Computed values

At the PBEsol level, a neutral S vacancy (site 2 of 4) in Zn3S2Se (P3m1) (36-atom cell) shows a mean outward relaxation of the nearest neighbours around the defect of -0.233 Å and a largest host-atom relaxation distance of 0.570 Å.
According to PBE, a neutral missing nitrogen atom (V$_{\mathrm{N}}$) (site 1 of 6) in monoclinic Al$_{2}$GaN$_{3}$ (Cm) (36-atom cell) has a mean outward relaxation of the nearest neighbours around the defect of -0.052 Å and a largest host-atom relaxation distance of 0.137 Å.
According to r2SCAN, a neutral Ga-on-As antisite in GaAl2AsSb2 (Cm) (30-atom cell) has a mean outward relaxation of the nearest neighbours around the defect of -0.005 Å and a largest host-atom relaxation distance of 0.092 Å.
According to PBE+D3(BJ), a neutral missing platinum atom (V$_{\mathrm{Pt}}$) (next to 3 S and 3 Te) in trigonal Pt$_{2}$S$_{3}$Te (P3m1) (24-atom cell) has a mean outward relaxation of the nearest neighbours around the defect of -0.087 Å and a largest host-atom relaxation distance of 0.428 Å.